r2SCAN gives TiAuSn [P63mc, #186] a computed band gap of 0.00 eV. HSE06 predicts that PdCrTe4 [C2/m, #12] has a computed band gap of 0.00 eV. HSE06 gives PtVTe4 [C2/m] a computed band gap of 0.00 eV. HSE06 predicts that ZnNiSnO4 [Imma, #74] has a computed band gap of 2.61 eV. HSE06 predicts that MgNpBr6 [C2/m, #12] has a computed band gap of 2.76 eV. r2SCAN gives Sc2Rh5AgB2 [P4/mbm, #127] a computed band gap of 0.00 eV. HSE06 predicts that BaRh2Sn2 [I4/mmm, #139] has a computed band gap of 0.00 eV. HSE06 gives CdO [I4/m, #87] a computed band gap of 1.59 eV. Experimentally, CdO (Fm-3m) has an optical gap of 2.3 eV. r2SCAN+rVV10 gives K2TeCl4 [I4/mmm, #139] a computed band gap of 2.19 eV. HSE06 predicts that GeNb3O6 [P63/mcm, #193] has a computed band gap of 0.00 eV. r2SCAN gives ScPt5Ga [P4/mmm, #123] a computed band gap of 0.00 eV. HSE06 gives KSrScBr6 [P-31c, #163] a computed band gap of 4.76 eV. HSE06 gives ordered HgSe0.5S0.5 [I-42d, #122] a computed band gap of 0.07 eV. r2SCAN predicts that SrLa2Cu6 [P6/mmm, #191] has a computed band gap of 0.00 eV. HSE06 gives Ba5SnTe6 [C2/m] a computed band gap of 2.30 eV. r2SCAN+rVV10 gives Na3Sr2PaTe6 [C2/m, #12] a computed band gap of 1.38 eV.